DFT results

Crystal & Symmetry & Method & Result \\
\hline
Sc4GeAs3 & Pm-3m, cubic & DFT-r2SCAN & Vzz(Ge) 0.00 ×10²¹ V/m²; Vzz(As) -1.24 ×10²¹ V/m²; EFG asymmetry (As) 0.00; abs(CQ) for As 9.36 MHz; highest As NQR frequency 4.68 MHz \\
Sc2Ag2Al & Cmmm, orthorhombic & DFT-r2SCAN & Vzz(Sc) -0.68 ×10²¹ V/m²; EFG asymmetry (Sc) 0.94; abs(CQ) for Sc 3.63 MHz; highest Sc NQR frequency 0.705 MHz; Vzz(Ag) 10.6 ×10²¹ V/m²; EFG asymmetry (Ag) 0.37 \\
Zr2NiN & Cmcm, orthorhombic & DFT-r2SCAN & Vzz(Ni) 5.17 ×10²¹ V/m²; EFG asymmetry (Ni) 0.93; abs(CQ) for Ni 20.3 MHz; highest Ni NQR frequency 11.5 MHz; Vzz(N) -1.25 ×10²¹ V/m²; EFG asymmetry (N) 0.58 \\
YCoSb2 & P4/nmm, tetragonal & DFT-r2SCAN & Vzz(Y) -2.18 ×10²¹ V/m²; EFG asymmetry (Y) 0.16; Vzz(Co) -2.45 ×10²¹ V/m²; EFG asymmetry (Co) 0.65; abs(CQ) for Co 24.9 MHz; highest Co NQR frequency 5.10 MHz \\
BaIrGa3 & Pm-3m & DFT-r2SCAN & Vzz(Ba) 0.00 ×10²¹ V/m²; Vzz(Ir) 0.00 ×10²¹ V/m²; Vzz(Ga) -20.8 ×10²¹ V/m²; EFG asymmetry (Ga) 0.00; abs(CQ) for Ga 85.9 MHz; highest Ga NQR frequency 43.0 MHz \\
Sr11AlSb9 & Iba2, orthorhombic & r²SCAN+rVV10 & Vzz(Al) -0.86 ×10²¹ V/m²; EFG asymmetry (Al) 1; abs(CQ) for Al 3.06 MHz; highest Al NQR frequency 0.811 MHz \\
Fe2Pd9Au & P4/mmm, tetragonal & DFT-r2SCAN & Vzz(Fe) -0.61 ×10²¹ V/m²; EFG asymmetry (Fe) 0.00 \\
MgPd6Al8 & R-3, rhombohedral & DFT-r2SCAN & Vzz(Mg) 2.68 ×10²¹ V/m²; EFG asymmetry (Mg) 0.00; abs(CQ) for Mg 12.9 MHz; highest Mg NQR frequency 3.87 MHz; Vzz(Pd) -3.23 ×10²¹ V/m²; EFG asymmetry (Pd) 0.13 \\
Zn2Ga12Al5 & C2/m & DFT-r2SCAN & Vzz(Zn) 0.51 ×10²¹ V/m²; EFG asymmetry (Zn) 0.56; abs(CQ) for Zn 1.50 MHz; highest Zn NQR frequency 0.426 MHz \\
Ag2ZrS3 & C2/m, monoclinic & DFT-r2SCAN & Vzz(Zr) -4.78 ×10²¹ V/m²; EFG asymmetry (Zr) 0.86; abs(CQ) for Zr 20.3 MHz; highest Zr NQR frequency 5.50 MHz \\
ordered SnTe0.5Se0.25S0.25 & P2/m, monoclinic & r²SCAN+rVV10 & Vzz(Se) -5.55 ×10²¹ V/m²; EFG asymmetry (Se) 0.26; Vzz(S) -2.05 ×10²¹ V/m²; EFG asymmetry (S) 0.22; abs(CQ) for S 3.43 MHz; highest S NQR frequency 1.73 MHz \\
La2Ru2Zn & C2/c & DFT-r2SCAN & Vzz(La) 18.6 ×10²¹ V/m²; EFG asymmetry (La) 0.07; abs(CQ) for La 92.5 MHz; highest La NQR frequency 19.8 MHz; Vzz(Ru) -12.9 ×10²¹ V/m²; EFG asymmetry (Ru) 0.87 \\